Calculated properties

r2SCAN+rVV10 gives LiBrO4·3H2O (P63mc) a one-dimensional rms displacement of Li atoms at 0 K of 0.090 angstrom, a one-dimensional rms displacement of H atoms at 0 K of 0.154 angstrom, a one-dimensional rms displacement of Br atoms at 0 K of 0.044 angstrom and a one-dimensional rms displacement of O atoms at 0 K of 0.073 angstrom.
r²SCAN gives Rb2Pt(CN)4 (Imma, #74) a one-dimensional rms displacement of Rb atoms at 0 K of 0.058 angstrom, a one-dimensional rms displacement of Pt atoms at 0 K of 0.043 angstrom, a one-dimensional rms displacement of C atoms at 0 K of 0.070 angstrom and a one-dimensional rms displacement of N atoms at 0 K of 0.086 angstrom.